First-principles data

We ran vdW-DF-C09 on NiCl2 (space group R-3m) (in the unit cell of NiBr2) (remark: doubtful) and found that its hole mass (harmonic mean over directions) is 1.424 m_e.

We ran DFT-PBEsol on ferruccite (NaBF4) (space group Cmcm) (+1.2% shear strain between [010] and [001]) (remark: doubtful) and found that its hole mass (harmonic mean over directions) is 6.561 m_e.

We ran r2SCAN+rVV10 on monoclinic Ag3VO4 and found that its hole mass (harmonic mean over directions) is 1.254 m_e.

We ran DFT-r2SCAN on Cu3In2AlO6 (space group C2/m) (remark: doubtful) and found that its hole mass (harmonic mean over directions) is 3.348 m_e.

When 27R-SiC (ε_biax = +1% in the (0001) plane) is calculated with GFN1-xTB (tight binding), the hole mass (harmonic mean over directions) is 0.741 m_e. Experimentally, unstrained SiC (4H, P63mc) has a hole mass of 1 m_e (density-of-states).

We ran DFT (LDA) on Zr2GeSiO8 (space group Pmmm) and found that its hole mass (harmonic mean over directions) is 2.119 m_e.

We ran PBE+D3(BJ) on W3MoS2Se6 (space group Pm) (+1.5% uniaxial strain along [010]) and found that its hole mass (harmonic mean over directions) is 0.791 m_e, its energy relative to the unstrained cell is 2.394 meV/atom and its uniaxial stress, positive in tension is 2.789 GPa.

When GaAl3P3As (space group R3m) (-1.2% uniaxial strain along [0001]) is calculated with r2SCAN+D3(BJ), the hole mass (harmonic mean over directions) is 0.318 m_e.

We ran WC on Na3AlCSe (space group Ima2) and found that its hole mass (harmonic mean over directions) is 1.615 m_e.

We ran DFT-PBEsol on ScTaO4 (space group P2_1/c) and found that its hole mass (harmonic mean over directions) is 1.862 m_e.

We ran DFT-PBE on CaAl2ZrO6 (space group P4/mmm) and found that its hole mass (harmonic mean over directions) is 0.778 m_e.

We ran r2SCAN+D3(BJ) on HgBe3S2Se2 (space group Pmm2) (remark: doubtful) and found that its hole mass (harmonic mean over directions) is 0.681 m_e.